Calculated properties

* monoclinic HfS5SeZr (Pm): SevenNet-l3i5+D3(BJ) (machine-learned potential) (remark: without LO-TO splitting) highest phonon wavenumber at q = 0 (without LO–TO splitting) 505 1/cm